Calculated properties

With r2SCAN, we obtain for Ni2Si (Pnma) (Co2Si-type structure, axes b < a < c, in shear on (010) along [100], other stresses relaxed) an ε⊥ (normal to the slip plane) at shear strain γ = 13.1% of 2.5 %, an ε⊥ (normal to the slip plane) at shear strain γ = 14% of 2.8 %, an ε⊥ (normal to the slip plane) at shear strain γ = 15.8% of 3.5 % and an ε⊥ (normal to the slip plane) at shear strain γ = 17.5% of 4.4 %. With r2SCAN, we obtain for AlP (F-43m) (in shear on (111) along [11-2], other stresses relaxed) an ε⊥ (normal to the slip plane) at shear strain γ = 21% of -0.4 %, an ε⊥ (normal to the slip plane) at shear strain γ = 24.5% of -0.6 %, an ε⊥ (normal to the slip plane) at shear strain γ = 28% of -0.9 %, an ε⊥ (normal to the slip plane) at shear strain γ = 31.5% of -1.3 %, an ε⊥ (normal to the slip plane) at shear strain γ = 35% of -1.7 % and an ε⊥ (normal to the slip plane) at shear strain γ = 38.5% of -2.1 %.